First-principles data

Crystal, Space group, System, Theory, Result
Ca₂Pd₂Bi, C2/c, "(100) slab, 14.6 Å thick layer", r²SCAN, average nearest-neighbor distance ⟨dNN⟩ 2.789 Å; vertical distance between the film's topmost and bottommost nuclei 12.66 Å; smallest interatomic separation 2.678 Å
MgCd₂ZnS₃Te, Pm, -, r²SCAN, B0 57 GPa
LaAuS2, C2/m, "(010) surface, 11.5 Å film", r²SCAN, surface energy 0.54 J/m²
Y3PS2, P-3m1, "(11-20) surface, 5.8 Å film", GGA-PBEsol, surface energy 1.36 J/m²
InGa₃AlSb₅, Cm, "(010) slab, 8.8 Å thick layer", GGA-PBEsol, ionization potential 4.63 eV
Zr₆AlC₄, P2₁/m, -, HSE, "near-Fermi-level density of states (DOS, window half-width ≈ 0.4 eV) 0.282 states/eV per atom"
Y₅S₆, C2/m, "neutral yttrium vacancy (site 3 of 3), simulation box of 33 atoms", GGA-PBEsol, "near-Fermi-level density of states (DOS, window half-width ≈ 0.4 eV) 0.286 states/eV per atom"
CaYPd₅Si₂, P4/mmm, "neutral palladium self-interstitial, 36-atom cell, chemical potentials of the pure elements", GGA-PBEsol, formation energy 1.74 eV
V3W3Ge2, R32, "(10-10) surface, 9.8 Å film", r²SCAN, WF 4.25 eV
Sc2InAl2N5, I4mm, -, HSE, calculated widest DOS gap near the Fermi level EF 1.830 eV; calculated HOMO-LUMO energy gap ΔEHL 1.830 eV
Sn₂Sb₂STe₄, P3̄m1, "bromine replacing tellurium (6-fold site), 1 in every 16 substituted", rVV10, substitution energy -0.58 eV
Ag₂ZnSiS₄, Pc, "chlorine replacing sulfur (site 2 of 4), 1 in every 16 substituted", r²SCAN, lattice constant a 6.530 Å; length of lattice vector b 6.531 Å; unit-cell edge length c 10.23 Å; lattice volume change on a per-atom basis 2.151 %